Calculated properties

gas-phase silylation TS for WOF4 + SiH2Cl2 → WO(SiHCl2)F3 + HF, reaction path with spin multiplicity 1 by ωB97X-V → unsigned imaginary frequency νi 1178 cm^-1, W···H separation in the additional bonding contact between the reactants 1.99 Å, bond order (Mayer) of the additional W···H bonding interaction between the reactants 0.20, Hirshfeld group charge Q of the atoms originating from the first reactant -0.10 e
transition state (TS) of RuH2(PF3)3 + N2O → RuH2(O)(PF3)3 + N2, a gas-phase oxygen transfer, reaction path with spin multiplicity 1 by ωB97X-D3(BJ) → unsigned imaginary frequency νi 739 cm^-1, Hirshfeld group charge Q of the atoms originating from the first reactant 0.02 e